Computed values

* clean Cu(111), MoF6 adsorbed, 0.88 nm² cell, gas at 10 Pa: transition-state theory on r2SCAN+rVV10 log10 θ_eq of the intact molecule at 250 °C, neglecting reactions 0.0
* amorphous Si3N4 with surface densities of 4.3 NH2 and 4.3 NH per nm², MoO2Cl2 adsorbed on a full inhibitor layer of butanoic acid (bound by nPrCOOH + NH2* → C4H7O2* + NH3; 4.3 per nm²), 1.16 nm² cell, gas at 10 Pa: transition-state theory on rev-vdW-DF2//r2SCAN+rVV10 (remark: not checked against measurements; one patch of a glass that a learned potential made; the slab has a lower form; with estimated vibrations) log10 θ_eq of the intact molecule at 400 °C, neglecting reactions -7.8
* bare C54-TiSi2(001), butylphosphonic acid adsorbed, 1.57 nm² cell, gas at 10 Pa: transition-state theory on rev-vdW-DF2//r2SCAN+rVV10 (remark: not checked against measurements; the slab has a lower form) log10 θ_eq of the intact molecule at 250 °C, neglecting reactions 0.0
* clean Ru(0001), tetrakis(dimethylamido)hafnium adsorbed on a full inhibitor layer of 1,3-dimethylimidazol-2-ylidene (bound by IMe → C5H7N2* + ½ H2; 3.8 per nm²), 1.57 nm² cell, gas at 10 Pa: transition-state theory on r2SCAN+rVV10 (remark: not checked against measurements; with estimated vibrations) log10 θ_eq of the intact molecule at 250 °C, neglecting reactions -9.0
* Si(110):H with one Si–H bond per top-layer atom, PH3 adsorbed, 1.25 nm² cell, gas at 10 Pa: transition-state theory on r2SCAN+rVV10 (remark: not checked against measurements) log10 θ_eq of the intact molecule at 250 °C, neglecting reactions -8.5
* SiOCH model surface of methylated a-SiO2 (2.8 Si-CH3/nm², 1.4 OH/nm²), diethyl disulfide adsorbed, 1.45 nm² cell, gas at 10 Pa: transition-state theory on rev-vdW-DF2//r2SCAN+rVV10 (remark: not checked against measurements; one patch of a glass that a learned potential made; the slab may have a lower form) log10 θ_eq of the intact molecule at 250 °C, neglecting reactions -7.1
* amorphous Al2O3 with 7.2 OH per 100 Å² of surface, SiH3Cl adsorbed, 1.11 nm² cell, gas at 10 Pa: transition-state theory on optB88-vdW//r2SCAN+rVV10 (remark: not checked against measurements; includes a surface proton's move; one patch of a glass that a learned potential made; the slab has a lower form) log10 θ_eq of the intact molecule at 250 °C, neglecting reactions -4.1
* clean W(110), bis(ethylbenzene)molybdenum adsorbed on a full inhibitor layer of butanal (bound by butanal → C4H7O* + ½ H2; 4.0 per nm²), less one molecule per cell,, 1.48 nm² cell, gas at 10 Pa: transition-state theory on rev-vdW-DF2//r2SCAN+rVV10 (remark: not checked against measurements; with estimated vibrations) log10 θ_eq of the intact molecule at 250 °C, neglecting reactions -7.0
* bare TiN(100), tricarbonyl(1,3-cyclohexadiene)ruthenium adsorbed on a full inhibitor layer of butylphosphonic acid (bound by BuPO3H2 → PC4H10O3* + ½ H2; 5.6 per nm²), 1.78 nm² cell, gas at 10 Pa: transition-state theory on rev-vdW-DF2//r2SCAN+rVV10 (remark: not checked against measurements; its electronic state is in doubt; with estimated vibrations) log10 θ_eq of the intact molecule at 250 °C, neglecting reactions -11.9
* clean Mo(110), Mo(CO)6 adsorbed on a full inhibitor layer of pyrrole (bound by pyrrole → C4H4N* + ½ H2; 4.6 per nm²), 1.54 nm² cell, gas at 10 Pa: transition-state theory on optB88-vdW//r2SCAN+rVV10 (remark: not checked against measurements; with estimated vibrations) log10 θ_eq of the intact molecule at 250 °C, neglecting reactions -6.6
* amorphous MoO3 slab with a surface OH density of 4.1 per nm², modeling the native oxide on molybdenum, Hf(NO3)4 adsorbed, 1.46 nm² cell, gas at 10 Pa: transition-state theory on HSE06-D3(BJ)//r2SCAN+rVV10 (remark: not checked against measurements; one patch of a glass that a learned potential made) log10 θ_eq of the intact molecule at 250 °C, neglecting reactions -8.2
* OH-covered Cu2O(100) (5.6 bridging OH per nm²), a model for native Cu oxide, HfCl4 adsorbed on a full inhibitor layer of butanethiol (bound by BuSH + OH* → C4H9S* + H2O; 5.6 per nm²), less one molecule per cell,, 1.43 nm² cell, gas at 10 Pa: transition-state theory on HSE06-D3(BJ)//r2SCAN+rVV10 (remark: not checked against measurements; with estimated vibrations) log10 θ_eq of the intact molecule at 250 °C, neglecting reactions -8.8
* amorphous TiO2 with 4.1 OH per 100 Å² of surface, bis(ethylcyclopentadienyl)ruthenium adsorbed on a full inhibitor layer of ethanol (bound by EtOH + OH* → C2H5O* + H2O; 4.1 per nm²), 1.46 nm² cell, gas at 10 Pa: transition-state theory on rev-vdW-DF2//r2SCAN+rVV10 (remark: not checked against measurements; one patch of a glass that a learned potential made; with estimated vibrations) log10 θ_eq of the intact molecule at 250 °C, neglecting reactions -8.8
* amorphous HfO2 with 6.7 OH per nm², methoxytrimethylsilane adsorbed, 1.19 nm² cell, gas at 10 Pa: transition-state theory on r2SCAN+rVV10 (remark: not checked against measurements; one patch of a glass that a learned potential made) log10 θ_eq of the intact molecule at 250 °C, neglecting reactions -3.2